Crystal & Space group & Case & Functional & Remark & Result \\
\hline
HfSiO4 & I41/amd & complex of a substitutional La impurity at the Hf site and H at an interstitial site, charge +2, spin 1, about C1 symmetry, nucleus: O with 1 Si at 1.65 Å and 1 Hf at 2.09 Å, with the most spin & HSE & the defect's images may have set the spin's place & isotropic ¹⁷O hyperfine coupling a -29.3 MHz; axial ¹⁷O hyperfine coupling b (A∥ = a + 2b) -45.4 MHz; quadrupole coupling eQVzz/h of ¹⁷O -9.17 MHz; field-gradient asymmetry η 0.80; net spin on the atom (in its Voronoi cell) 0.555 electrons; net s spin on the atom (in its PAW sphere) 0.011 electrons \\
Ge(111), with one H on each top Ge atom, after adsorbing 0.8 HF per nm² & - & reaction HF(g) → HF(surface, split or whole), 1.25 nm² cell & r2SCAN+rVV10 & this method missed its lab check on metals; a rebuilt layer, which a real surface needn't reach & mean reaction energy (from zero up to this coverage) 0.26 eV \\
sinoite (Si2N2O) & - & substitutional Co impurity at the Si site, charge 0, spin 5/2, about C1 symmetry, nucleus: Co with 1 O at 1.78 Å and 3 N at 1.81 to 1.84 Å, part of the defect and with the most spin & DD-PBE0 on HSE06 geometries & - & net spin on the atom (in its Voronoi cell) 3.236 electrons \\
amorphous ternary oxide containing indium and gallium in a mole ratio of 1 to 5 & - & O atom (bonded to 3 Ga; 2.76 Å from the defect) at an O vacancy with two H 4.2 and 7.2 Å away (charge +2; as one H on metal and a hydroxyl; the missing O was bonded to 3 Ga; the metals nearest to the vacant site are Ga at 1.9 Å, Ga at 2.2 Å, Ga at 2.3 Å, Ga at 3.0 Å and Ga at 3.0 Å) & r²SCAN & such values missed their lab check; a learned potential made the glass & quadrupole coupling C_Q of ¹⁷O 5.78 MHz; field-gradient asymmetry η 0.40 \\
a-In–Ga–Zn–O with cation ratio In:Ga:Zn = 1:2:1 & - & H atom (neighbours Ga at 1.58 Å (which has 3 O); nearest O at 2.45 and 2.64 Å) at an O vacancy with one H 2.0 Å away (charge 0; as H on metal; the missing O was bonded to 2 Ga and 1 Zn; the metals nearest to the vacant site are Ga at 1.6 Å, Zn at 2.1 Å, Ga at 2.3 Å, Ga at 3.1 Å and Zn at 3.1 Å) & r²SCAN & not checked against measurements; a learned potential made the glass; this form is never the stable one in HSE06 & isotropic ¹H hyperfine coupling 40.6 MHz; principal ¹H hyperfine value (smallest in size) 37.3 MHz; principal ¹H hyperfine value (middle in size) 38.7 MHz; principal ¹H hyperfine value (largest in size) 45.7 MHz \\
gaseous SbMe2 & - & name: dimethylantimony & binary-encounter-Bethe (BEB) theory on G0W0 levels//ωB97X-D3(BJ) & not checked against measurements & total electron-impact ionization cross section at 8 eV 0.0626 Å²; total electron-impact ionization cross section at 10 eV 0.630 Å²; total electron-impact ionization cross section at 12 eV 1.58 Å²; total electron-impact ionization cross section at 15 eV 3.07 Å²; total electron-impact ionization cross section at 20 eV 5.95 Å²; total electron-impact ionization cross section at 30 eV 9.52 Å² \\
4H-SiC & - & complex of a substitutional Cl impurity at the C site and a substitutional Sc impurity at the Si site, 4H polytype, charge +1, spin 1/2, on the quasi-cubic site of C and the quasi-cubic site of Si, about Cs symmetry, nucleus: Si with 4 C at 1.89 to 1.90 Å and 1 Si at 2.61 Å, 2.61 Å from the atom with the most spin, mean of 2 alike & r2SCAN on HSE06 geometries & - & net spin on the atom (in its Voronoi cell) 0.061 electrons \\
Pca2₁ ZrO2 with 6.25% La on cation sites and 3.12% Cl on anion sites & - & fully relaxed, one Zr30La2O62Cl2 SQS, uniform switching through the tetragonal P4_2/nmc structure & r2SCAN+rVV10 & - & volume per cation site (at the transition state) 35.49 Å³; theoretical band gap (at the transition state) 4.2 eV \\
clean α-Al2O3(1-102) surface & - & ordered monolayer of the phosphonic acid C8H19O3P (R-PO(OH)2 → RPO3H* + H*, R = octyl, H* on a surface anion), packing density 2.74 molecules/nm², 2 per supercell & BEEF-vdW on rev-vdW-DF2 geometries & this kind of calculation missed its lab check; such changes were mostly too negative; protons moved, so the layer isn't quite the equation's product & change in work function on coating (the step in the vacuum level, with no band bending) -0.17 eV \\
H2* → 2 H* on Rh(111) with 2.5 nm⁻² of preadsorbed Me-amd & - & 1.57 nm² cell, Me-amd: N,N'-dimethylacetamidinate & RPBE//rev-vdW-DF2 & the clean surface's cell may differ in width & energy of the transition state less that on the clean surface, both relative to the gas 0.18 eV \\
Y2Si2O7 (amorphous) & - & one triplet O2 molecule, at the minimum-energy site of one simulation cell, centre 2.4 Å from the closest atom of the guest-free glass, closest contact O···Y = 2.65 Å & r2SCAN+rVV10 & not checked against measurements; a learned potential made the glass; the search can miss sites where the gas takes an electron or reacts & solution energy (from the free gas, negative if bound) -0.03 eV; zero-point correction to the solution energy 0.05 eV \\
MgSiO3 (amorphous) & - & one H2O molecule, at the minimum-energy site of one simulation cell, centre 2.45 Å from the closest atom of the guest-free glass, closest contact H···O = 1.81 Å & PBE0-D3(BJ) on r2SCAN+rVV10 geometries & not checked against measurements; a learned potential made the glass; bonds of the glass change; for the intact gas, which may also react with the glass & solution energy (from the free gas, negative if bound) -1.49 eV \\